Ru(0001)-(2×2) with 0.25 ML of O in hcp sites, surface Ru atom (bonded to O and 9 Ru, and to C of the adsorbate; 1.1 Å below the adsorbate-free surface's top heavy atom) beside the adsorbed product of the step RuCp2 → C10H9Ru* + H* (RuCp2 dissociates at a C-H bond of a ring), coverage 0.99 per nm²; r2SCAN+rVV10 (remark: the product may have lower forms); bond length Ru-O: 2.03 Å; shortest bond length Ru-Ru: 2.59 Å; longest bond length Ru-Ru: 2.87 Å; bond length Ru-C (to the adsorbate): 2.32 Å